{"compound": "the reaction SiH2Cl2* → SiH2Cl* + Cl* on Si-terminated C54-TiSi2(111) precovered with 8.8 Br per nm²", "system": "1.36 nm² cell", "method": "optB88-vdW//rev-vdW-DF2", "remark": "the same calculation in rev-vdW-DF2 missed its lab check on clean surfaces' barriers; the layer has a lower arrangement that the search missed; the surface itself rearranges; counts from the reactant's rearranged layer; the top may be too high, as its layer is in a higher form than the reactant's; the search may have missed a lower arrangement of the layer; may include a further rebuilding of the surface; the layer is metastable; only an estimate, as no saddle converged", "E_a,app (from the gas-phase reactant) [eV]": 2.57}
{"compound": "splitting of surface-bound N₂H₄ into surface-bound NH₂NH and one H adatom on Mo(110) with C6H5C2H5 preadsorbed at an areal density of 1.1 nm⁻²", "system": "1.75 nm² cell, PhEt: ethylbenzene", "method": "r2SCAN+rVV10//rev-vdW-DF2", "remark": "the same calculation in rev-vdW-DF2 missed its lab check on clean surfaces' barriers; any barrier to entering the layer is left out", "E_a,app (from the gas-phase reactant) [eV]": -1.16}